DFT results

Task: estimate the DFT-LDA result for Hf2Zr2Ti3N7 (space group R3m) (+1.5% isotropic strain within the (0001) plane).
Answer: average DOS within approximately ±0.4 eV of the Fermi level 0.351 states/eV per atom and direction-averaged in-plane stress σip (positive for tension) 7.172 GPa

Q: What does PW91 give for Nb2S5 (space group Pbam) (under 7.5 GPa pressure)?
A: The average DOS within approximately ±0.4 eV of the Fermi level is 0.443 states/eV per atom.

Q: What does PBE+D3(BJ) give for MoAsI (space group Pnma)?
A: The average DOS within approximately ±0.4 eV of the Fermi level is 0.607 states/eV per atom.

Q: What does rev-vdW-DF2 give for WMo2ReS8 (space group Imm2) (+2.4% isotropic strain within the (010) plane) (remark: doubtful)?
A: The average DOS within approximately ±0.4 eV of the Fermi level is 0.260 states/eV per atom.

Task: estimate the GFN1-xTB (tight binding) result for TaWMo2Se8 (space group P-6m2).
Answer: average DOS within approximately ±0.4 eV of the Fermi level 0.280 states/eV per atom

Task: estimate the DFT-LDA result for HfZrMoN3 (space group P3m1).
Answer: average DOS within approximately ±0.4 eV of the Fermi level 0.505 states/eV per atom

Q: What does DFT-LDA give for rock-salt HgTe (initial structure: P3121) (remark: doubtful: the cell's symmetry or starting geometry may have kept it from a lower structure)?
A: The average DOS within approximately ±0.4 eV of the Fermi level is 0.511 states/eV per atom.

Task: estimate the rVV10 result for Ti3NbO8 (space group P2/m) (remark: doubtful).
Answer: average DOS within approximately ±0.4 eV of the Fermi level 0.343 states/eV per atom

Q: What does revPBE give for AuCu5Sn6 (space group P-3m1) (+3% isotropic strain within the (10-10) plane)?
A: The average DOS within approximately ±0.4 eV of the Fermi level is 0.338 states/eV per atom.

Task: estimate the DFT (PBEsol) result for Cu2CoSnSe4 (space group Fmm2) (+3% strain along [001], no Poisson relaxation).
Answer: average DOS within approximately ±0.4 eV of the Fermi level 0.496 states/eV per atom, highest spin magnetic moment among all atomic sites 1.851 Bohr magnetons, strain energy 4.819 meV atom⁻¹ and axial stress under uniaxial loading (tensile positive) 2.413 GPa

Q: What does r2SCAN+rVV10 give for AlB2Sb3 (space group P3m1)?
A: The average DOS within approximately ±0.4 eV of the Fermi level is 0.371 states/eV per atom.

Q: What does DFT (r2SCAN) give for TaHf5CN5 (space group P3m1)?
A: The average DOS within approximately ±0.4 eV of the Fermi level is 0.259 states/eV per atom.